{"compound": "MgInGaSe4", "space_group": "I-4", "method": "r2SCAN+rVV10", "square root of the c-axis mean-square displacement (MSD) of Se at 298 K [angstrom]": 0.116, "rms displacement of Se perpendicular to c at 298 K [angstrom]": 0.116}
{"compound": "Ag2HgGeTeS3", "space_group": "Cm", "method": "r2SCAN+rVV10", "u_rms(Ge) along a at 298 K [angstrom]": 0.108, "b-axis RMS displacement of Ge at 298 K [angstrom]": 0.112, "square root of the c-axis mean-square displacement (MSD) of Ge at 298 K [angstrom]": 0.110, "u_rms(Te) along a at 298 K [angstrom]": 0.128, "b-axis RMS displacement of Te at 298 K [angstrom]": 0.173, "square root of the c-axis mean-square displacement (MSD) of Te at 298 K [angstrom]": 0.135}
{"compound": "Cu2FeInSe4", "space_group": "I-42m", "method": "r²SCAN", "square root of the c-axis mean-square displacement (MSD) of Cu at 298 K [angstrom]": 0.138, "rms displacement of Cu perpendicular to c at 298 K [angstrom]": 0.130, "square root of the c-axis mean-square displacement (MSD) of Fe at 298 K [angstrom]": 0.106, "rms displacement of Fe perpendicular to c at 298 K [angstrom]": 0.106, "square root of the c-axis mean-square displacement (MSD) of In at 298 K [angstrom]": 0.115, "rms displacement of In perpendicular to c at 298 K [angstrom]": 0.113}
{"compound": "MgNiW2O8", "space_group": "P1", "method": "r2SCAN+U", "u_rms(W) along a at 298 K [angstrom]": 0.055, "b-axis RMS displacement of W at 298 K [angstrom]": 0.059, "square root of the c-axis mean-square displacement (MSD) of W at 298 K [angstrom]": 0.060, "u_rms(O) along a at 298 K [angstrom]": 0.076, "b-axis RMS displacement of O at 298 K [angstrom]": 0.078, "square root of the c-axis mean-square displacement (MSD) of O at 298 K [angstrom]": 0.080}
{"compound": "Mg2Cd2Te3Se", "space_group": "C2", "method": "r2SCAN+rVV10", "u_rms(Mg) along a at 298 K [angstrom]": 0.138, "b-axis RMS displacement of Mg at 298 K [angstrom]": 0.141, "square root of the c-axis mean-square displacement (MSD) of Mg at 298 K [angstrom]": 0.140, "u_rms(Cd) along a at 298 K [angstrom]": 0.151, "b-axis RMS displacement of Cd at 298 K [angstrom]": 0.151, "square root of the c-axis mean-square displacement (MSD) of Cd at 298 K [angstrom]": 0.152}
{"compound": "BaAg2GeSe4", "space_group": "I222", "method": "r2SCAN+rVV10", "u_rms(Ag) along a at 298 K [angstrom]": 0.144, "b-axis RMS displacement of Ag at 298 K [angstrom]": 0.179, "square root of the c-axis mean-square displacement (MSD) of Ag at 298 K [angstrom]": 0.202, "u_rms(Ba) along a at 298 K [angstrom]": 0.131, "b-axis RMS displacement of Ba at 298 K [angstrom]": 0.119, "square root of the c-axis mean-square displacement (MSD) of Ba at 298 K [angstrom]": 0.109}
{"compound": "Rb2CuV2O4(PO4)2", "space_group": "P21/c", "method": "r²SCAN", "u_rms(O) along a at 298 K [angstrom]": 0.121, "b-axis RMS displacement of O at 298 K [angstrom]": 0.115, "square root of the c-axis mean-square displacement (MSD) of O at 298 K [angstrom]": 0.129}
{"compound": "KLiN2H4S2O6", "space_group": "P21", "method": "r²SCAN", "u_rms(N) along a at 298 K [angstrom]": 0.142, "b-axis RMS displacement of N at 298 K [angstrom]": 0.152, "square root of the c-axis mean-square displacement (MSD) of N at 298 K [angstrom]": 0.145, "u_rms(H) along a at 298 K [angstrom]": 0.193, "b-axis RMS displacement of H at 298 K [angstrom]": 0.209, "square root of the c-axis mean-square displacement (MSD) of H at 298 K [angstrom]": 0.200}
{"compound": "Cu2HgGeSe2S2", "space_group": "Fmm2", "method": "r²SCAN", "u_rms(Ge) along a at 298 K [angstrom]": 0.095, "b-axis RMS displacement of Ge at 298 K [angstrom]": 0.092, "square root of the c-axis mean-square displacement (MSD) of Ge at 298 K [angstrom]": 0.091, "u_rms(Se) along a at 298 K [angstrom]": 0.111, "b-axis RMS displacement of Se at 298 K [angstrom]": 0.100, "square root of the c-axis mean-square displacement (MSD) of Se at 298 K [angstrom]": 0.102}
{"compound": "FePO4·H2O", "space_group": "C2/c", "method": "r2SCAN+U", "u_rms(Fe) along a at 298 K [angstrom]": 0.073, "b-axis RMS displacement of Fe at 298 K [angstrom]": 0.075, "square root of the c-axis mean-square displacement (MSD) of Fe at 298 K [angstrom]": 0.071, "u_rms(H) along a at 298 K [angstrom]": 0.147, "b-axis RMS displacement of H at 298 K [angstrom]": 0.141, "square root of the c-axis mean-square displacement (MSD) of H at 298 K [angstrom]": 0.145}
{"compound": "Mg2ZnTe3", "space_group": "Cc", "method": "r2SCAN+rVV10", "u_rms(Mg) along a at 298 K [angstrom]": 0.136, "b-axis RMS displacement of Mg at 298 K [angstrom]": 0.135, "square root of the c-axis mean-square displacement (MSD) of Mg at 298 K [angstrom]": 0.138, "u_rms(Zn) along a at 298 K [angstrom]": 0.134, "b-axis RMS displacement of Zn at 298 K [angstrom]": 0.134, "square root of the c-axis mean-square displacement (MSD) of Zn at 298 K [angstrom]": 0.133}
{"compound": "Al4GeS7", "space_group": "Pmn21", "method": "r²SCAN", "u_rms(Al) along a at 298 K [angstrom]": 0.107, "b-axis RMS displacement of Al at 298 K [angstrom]": 0.107, "square root of the c-axis mean-square displacement (MSD) of Al at 298 K [angstrom]": 0.110, "u_rms(Ge) along a at 298 K [angstrom]": 0.133, "b-axis RMS displacement of Ge at 298 K [angstrom]": 0.133, "square root of the c-axis mean-square displacement (MSD) of Ge at 298 K [angstrom]": 0.111}
{"compound": "FeGeOS", "space_group": "Pca21", "method": "r²SCAN", "u_rms(Fe) along a at 298 K [angstrom]": 0.132, "b-axis RMS displacement of Fe at 298 K [angstrom]": 0.108, "square root of the c-axis mean-square displacement (MSD) of Fe at 298 K [angstrom]": 0.145, "u_rms(Ge) along a at 298 K [angstrom]": 0.113, "b-axis RMS displacement of Ge at 298 K [angstrom]": 0.120, "square root of the c-axis mean-square displacement (MSD) of Ge at 298 K [angstrom]": 0.120}
{"compound": "Sr2BiAlSe5", "space_group": "Cmc21", "method": "r2SCAN+rVV10", "u_rms(Al) along a at 298 K [angstrom]": 0.093, "b-axis RMS displacement of Al at 298 K [angstrom]": 0.106, "square root of the c-axis mean-square displacement (MSD) of Al at 298 K [angstrom]": 0.105, "u_rms(Se) along a at 298 K [angstrom]": 0.097, "b-axis RMS displacement of Se at 298 K [angstrom]": 0.111, "square root of the c-axis mean-square displacement (MSD) of Se at 298 K [angstrom]": 0.108}
{"compound": "Cd2OS", "space_group": "Cmc21", "method": "r²SCAN", "u_rms(Cd) along a at 298 K [angstrom]": 0.119, "b-axis RMS displacement of Cd at 298 K [angstrom]": 0.116, "square root of the c-axis mean-square displacement (MSD) of Cd at 298 K [angstrom]": 0.135, "u_rms(O) along a at 298 K [angstrom]": 0.123, "b-axis RMS displacement of O at 298 K [angstrom]": 0.107, "square root of the c-axis mean-square displacement (MSD) of O at 298 K [angstrom]": 0.120}
{"compound": "Cu2MgSiSe3S", "space_group": "Cm", "method": "r²SCAN", "u_rms(Cu) along a at 298 K [angstrom]": 0.132, "b-axis RMS displacement of Cu at 298 K [angstrom]": 0.128, "square root of the c-axis mean-square displacement (MSD) of Cu at 298 K [angstrom]": 0.130, "u_rms(Mg) along a at 298 K [angstrom]": 0.112, "b-axis RMS displacement of Mg at 298 K [angstrom]": 0.115, "square root of the c-axis mean-square displacement (MSD) of Mg at 298 K [angstrom]": 0.128}